DFT results

Task: estimate the rev-vdW-DF2 result for NCCN adsorbed on Mo(321) (remark: this method missed its lab check).
Answer: formation energy (against NH3(g), CH4(g) and H2(g)) 2.03 eV

Q: What does r²SCAN+rVV10 give for PH$_{3}$ adsorbed on a bare TiSi$_{2}$ (C54) (001) slab (not dissociated, surface concentration 0.64E14 cm-2) (remark: the thin slab distorts; the surface is metastable, as it has a lower form; at best metastable, as a reacted form is lower in r2SCAN+rVV10)?
A: The shortest bond from adsorbate P to surface Ti is 2.58 Å and the largest change in P-H bond length on adsorption is -0.006 Å.

Task: estimate the rev-vdW-DF2//r²SCAN+rVV10 result for the reaction Mo(PhEt)2 → C16H19Mo* + H* (by C-H scission; Mo(PhEt)2 = bis(ethylbenzene)molybdenum) at a full inhibitor layer of butanethiol (bound by BuSH → C4H9* + S* + ½ H2; 2.7 per nm²) on clean W(110) surface (1.48 nm² surface unit cell) (remark: not checked against measurements; a structure isn't fully relaxed; an unconfirmed saddle; the inhibitors move aside, over an unknown barrier).
Answer: transition-state energy (relative to the separated reactants) 0.66 eV and shift of the transition-state energy by the inhibitor (inhibited less uninhibited surface, each at its best site) 3.90 eV

Task: estimate the HSE06 on r²SCAN+rVV10 geometries result for wurtzite-type AlN with calcium substituted on 16.7% and titanium on 16.7% of the cation sites (zero stress, single Al$_{32}$Ca$_{8}$Ti$_{8}$N$_{48}$ SQS, homogeneous polarization switching via the nonpolar h-BN-like phase).
Answer: calculated band gap (at the transition state) 1.6 eV

Q: What does r²SCAN+rVV10//rev-vdW-DF2 give for the surface reaction Ti(HF)NF$_{3}$_ads → TiNF$_{3}$_ads + HF_ads at the N/Ti-terminated (100) surface of TiN (remark: the same calculation in rev-vdW-DF2 missed its lab check; freeing the products takes more than this barrier; a reactant or product has no intact minimum)?
A: The activation barrier from the adsorbed reactant is 0.45 eV.

Task: estimate the DD-r²SCAN result for Ru replacing Al in aluminum nitride (N↑ − N↓ equivalent to 1 μB at q = +2 and 0 μB at q = +1) (remark: such values missed their lab check).
Answer: vertical emission energy if radiative (electron capture at charge +2) 4.71 eV, vertical photoionization energy (electron release from charge +1) 5.99 eV, vertical emission energy if radiative (hole capture at charge +1) 0.66 eV and vertical photoionization energy (hole release from charge +2) 1.94 eV

Q: What does r²SCAN give for metallic rhodium (Fm$\bar{3}$m, cubic) (under equibiaxial tensile strain in the (111) plane, relaxed along the normal) (remark: run without spin, though a magnetic state lies lower at the highest stress)?
A: The volume change (at 0.8% biaxial strain) is 1.2 %, the volume change (at 2% biaxial strain) is 2.9 %, the volume change (at 4% biaxial strain) is 5.9 %, the volume change (at 6% biaxial strain) is 8.8 % and the volume change (at 8% biaxial strain) is 11.7 %.

Q: What does r²SCAN ΔSCF on r²SCAN+rVV10 geometries give for a Cl atom (in Cl2Si; bonded to Si; one of 2 alike) of reacted SiCl4 (split into Cl2Si (on Co) and 2 × Cl (on Co)) on clean Co(0001) surface (surface coverage 1.19 nm⁻²) (remark: not checked against measurements; other products may be lower)?
A: The core-level Cl 2p3/2 binding-energy shift (relative to Cl bonded to Si in gaseous SiCl4, after adding the adsorbate-free surface's work function) is -2.73 eV, the initial-state part of the Cl 2p3/2 shift (relative to Cl bonded to Si in gaseous SiCl4, after adding the adsorbate-free surface's work function) is -0.21 eV and the final-state (screening) part of the Cl 2p3/2 shift (relative to Cl bonded to Si in gaseous SiCl4, after adding the adsorbate-free surface's work function) is -2.52 eV.